{"compound": "FePt2Ni", "space_group": "P4/mmm", "system": "-0.75% uniaxial strain along [001]", "method": "EAM (force field)", "volume per atom [Å^3/atom]": 12.7}